intermetallic Pd5Cu4 in #139 by DFT-r2SCAN => phonon energy ħω below which 50% of the resistivity ρ(77 K) arises 13 meV
Ca3P4 in Fdd2 by r2SCAN + SOC (remark: The undoped crystal's own electrons and holes change the coefficient by 10 μV/K or more up to 10¹⁹ per cm³ at 900 K, and the second set's often at heavier doping and lower temperature too. Those values hang on the gap, and on giving electrons and holes the same relaxation time. r2SCAN usually makes a gap too narrow. HSE06 gives these bands a gap of 1.47 eV) => undoped electrical conductivity over relaxation time at 600 K 0.00045 ×10¹⁸ per Ω m s, undoped electrical conductivity over relaxation time at 900 K 0.024 ×10¹⁸ per Ω m s
orthorhombic strontium orthosilicate, p-type conduction by HSE06 + SOC => maximum PF/τ at room temperature 14 ×10¹⁰ W/(m K² s), maximum PF/τ at 600 K 24 ×10¹⁰ W/(m K² s), maximum PF/τ at 900 K 27 ×10¹⁰ W/(m K² s)
SrMg3Si2 (strontium magnesium silicide) in #12, electron transport by HSE06 + SOC => Seebeck coefficient α for a doping density of 1e+18/cm³ at 900 K 39 μV K⁻¹, Seebeck coefficient α for a doping density of 1e+19/cm³ at 900 K 39 μV K⁻¹, Seebeck coefficient α for a doping density of 1e+20/cm³ at 900 K 40 μV K⁻¹, Seebeck coefficient α for a doping density of 1e+21/cm³ at 900 K 60 μV K⁻¹